Simulation summary

PBE+D3(BJ) run on WMoP2I2 (space group P-6m2) finished: cell volume per atom = 19.5 A^3/atom